Computed values

Q: What does DD-PBE0 on HSE06 geometries give for Mn on In's site in bixbyite In2O3 [Ia-3] (charge +1, spin 3/2, on the In site with 6 O at a mean 2.18 Å, about S6 symmetry, nucleus: In with 6 O at 2.11 to 2.22 Å, 3.82 Å from the atom with the most spin, mean of 6 alike) (remark: the isotropic part lacks core polarization)?
A: The isotropic part of the ¹¹⁵In hyperfine interaction is 11.8 MHz and the b(¹¹⁵In) (A∥ = a + 2b) is 0.46 MHz.